DFT results

At the PET-MAD-S 1.6 (machine-learned potential) level, AgTa2 (space group Fmmm) (remark: doubtful: it relaxed to a cell whose proportions differ from the given one's by over 8%) shows a compression modulus of 156 GPa.
According to SCAN, Al2NP (space group R3m) (4 GPa) has a volume of 14.5 A^3/atom.
According to PBEsol, Sn5STe4 (space group Imm2) (at 8 GPa) has a longest S–X distance (X = first-shell neighbor) of 2.967 Å and a volumetric change of -13.07 %.
At the PBEsol level, WZrN2 (space group P-6) (biaxially strained by -3% in the (0001) plane) shows a volume of 11.1 A^3/atom.
At the PBEsol level, InMn2N (space group P6_3/mmc) (remark: not the ground state) shows a compression modulus of 146 GPa.
At the SCAN+rVV10 level, SnGa2I6 (space group R3) (remark: doubtful) shows a me* of 0.84 m_e.
According to r2SCAN, IrNdSb (space group I4_1md) has a total magnetic moment per atom of 1.03 μB/atom.
At the LDA level, Al4Si2SeS (space group Aem2) (remark: doubtful: it includes the strain energy of another functional's geometry) shows a formation energy of -0.33 eV/atom.
According to r2SCAN, orthorhombic BiNiO3 (space group Pnma) (remark: doubtful: a missing or small moment may come from starting with too little spin, or none) has an a-axis lattice constant of 5.487 Å, a b of 7.561 Å, a unit-cell parameter c of 5.350 Å, a ρ_calc of 9.446 g cm⁻³ and a mean nearest-neighbour distance of 2.027 Å.
According to PET-OMat-S (machine-learned potential), Ni5U (space group F-43m) (biaxially strained by +3% in the (111) plane) has an energy relative to the unstrained structure of 22.09 meV atom⁻¹ and a mean in-plane stress σ∥ (positive = tensile) of 8.616 GPa.
At the LDA level, Ag3InSe2 (space group R32) shows a DOS within ~0.2 eV of EF of 0.147 states/eV per atom.
At the HSE06 level, Bi2O3 (space group P-42_1c) (-0.5% uniaxial deformation along [110]) shows a mean transverse normal strain of 0.081 %.
According to HSE06+D3, Xe (space group Im-3m) (1.5 GPa) has a calculated E_gap of 7.47 eV. Measurements on Xe (solid) find a band gap of 9.3 eV (solid, at zero pressure).
According to MS2, CdSiH6 (space group R-3) has a calculated E_gap of 0.17 eV.
According to SevenNet-l3i5 (machine-learned potential), Ba2MgRhO6 (space group Fm-3m) (remark: not the ground state) has a formation energy of -1.87 eV/atom.
At the HSE06 level, Pb3GeSe4 (space group I4/mmm) (on the lattice of Pb3SnSe4) shows a photon energy at which the absorption coefficient reaches 10 μm⁻¹ of 1.542 eV, a reflectivity at 589 nm of 52.50 %, a refractive index n (λ = 589 nm) of 5.681, an absorption index k at 589 nm of 1.789, a refractive index n (λ = 193 nm) of 0.735 and an absorption index k at 193 nm of 1.457.